Compound	Space group	System	Theory	Remark	Result	measured
Ta2SiS2	-	2D sheet, bilayer, parallel stacking, S over Si	LDA	-	work function 5.35 eV	-
hexagonal MoN	P63/mmc	-	r2SCAN+rVV10	-	calculated band gap 0.00 eV	MoN (phase not stated): band gap = 0 eV (a metal, no gap)
trigonal Co2Ni2CuPd	P3m1	(1,1) superlattice	PET-OMat-S (machine-learned potential)	-	elastic constant C44 66.90 GPa	-
orthorhombic HfGeSi2O8	Imm2	(1,1) superlattice	HSE06@PBE	-	calculated band gap 4.69 eV	-
trigonal ordered W0.5Mo0.5SeS	P3m1	(4,4) superlattice	rVV10	-	formation energy -0.72 eV/atom	-
zinc-blende GaP	F-43m	-	PBE	-	calculated band gap 1.58 eV	band gap = 2.35 eV (sphalerite, 298 K)
monoclinic ordered ZrGe0.5Si0.5O4	Pm	-	r²SCAN	-	electron effective mass 0.56 m_e	-
CoNiPtCu3	P3m1	1 + 1 superlattice	PBEsol	-	magnetic moment 0.36 μB/atom	-
WSe2	-	sheet, two layers, turned 180°, Se over a hollow	r²SCAN	-	calculated band gap 1.62 eV	-
PbBr2	-	2D sheet, bilayer, 180° twist, Br above subsurface Br	r2SCAN+rVV10	-	ionization potential 7.30 eV	-
rhombohedral InGaSbBi	R3m	(2,2) superlattice	PBE+D3	doubtful: it includes the strain energy of another functional's geometry	formation energy -0.04 eV/atom	-
monoclinic ZrSnS4	P2/m	-	r2SCAN+rVV10	doubtful: it includes the strain energy of another functional's geometry	formation energy -1.16 eV/atom	-
Ag2InSn	P2/m	3 + 3 superlattice	PET-OMat-S (machine-learned potential)	-	formation energy 0.02 eV/atom	-
MoS2	-	2D sheet, bilayer, 180° twist, S above a hollow site	HSE06	-	calculated band gap 1.76 eV	-
GaSe	-	sheet, two layers, turned 180°, Se over Se	PBE+D3(BJ)	-	electron affinity 3.91 eV	-
orthorhombic ZrSnHf2O8	Cmmm	(2,2) superlattice	HSE06@PBE	-	calculated band gap 4.53 eV	-
monoclinic ordered In0.25Ga0.25Al0.5As0.75Sb0.25	P21	(2,2) superlattice	PET-MAD-S 1.6 (machine-learned potential)	-	shear modulus (Hill average) 32.68 GPa; Young's modulus (Hill average) 82.94 GPa	-
SnS2	-	sheet	LDA	-	ionization potential 6.94 eV	-
Tl2O	-	2D sheet, double layer, interlayer rotation 180°, Tl–Tl eclipsed across the interface	HSE06@PBE	-	calculated smallest direct gap 1.111 eV	-
InGaB2P2Sb2	P3m1	1 + 1 superlattice	PET-MAD-S 1.6 (machine-learned potential)	-	formation energy -0.03 eV/atom	-
rhombohedral KTlTeCl6	R-3m	(2,2) superlattice	LDA	doubtful	electron effective mass 0.42 m_e	-
orthorhombic WVO4	Pnc2	-	PET-OMat-S (machine-learned potential)	-	shear modulus (Hill average) 64.11 GPa; Young's modulus (Hill average) 172.5 GPa; highest zone-centre vibration of the computed cell 726.9 cm⁻¹; Poisson's ratio (Hill average) 0.345; longitudinal speed of sound in a polycrystal 6.124 km/s; transverse speed of sound in a polycrystal 2.976 km/s	-
Mg3Zn3S4Se2	R3	2 + 2 superlattice	PBEsol	-	hole mass (harmonic mean over directions) 0.447 m_e	-
h-ScN	P63/mmc	-	LDA (VWN)	doubtful: the gap is so narrow that the bands may be inverted	electron effective mass 0.33 m_e	-